At the r2SCAN meta-GGA level, a RbEuS2(10-14) slab (space group R-3m, #166) shows a work function of 4.50 eV. According to r2SCAN meta-GGA, a La3RhSe2(0001) slab (space group P-3m1, #164) has a surface energy of 0.81 J/m². At the r2SCAN meta-GGA level, a TmB18C3(031) slab (space group Imm2, #44) (remark: may be polar) shows a surface energy of 2.74 J/m². At the r2SCAN meta-GGA level, Cr2Ge3O9 (space group C2/c, #15) shows a shear modulus of 131 GPa and a Young's modulus of 330 GPa. At the r2SCAN meta-GGA level, β-LiUO2(AsO4) shows a formation energy of -2.41 eV per atom. At the r²SCAN+rVV10 level, Mn2RhTe6 (space group P-31m) shows a calculated band gap of 0.00 eV. According to r2SCAN meta-GGA, a VCrAl(0001) slab (space group P-3m1, #164) has a work function of 3.91 eV. At the r²SCAN+rVV10 level, In2TeSe5 (space group P-3m1, #164) shows a density of 5.95 g/cm³, an energy above competing phases of 161 meV/atom, a cohesive energy of 2.93 eV/atom and a states at Fermi level of 0.24 per eV per atom.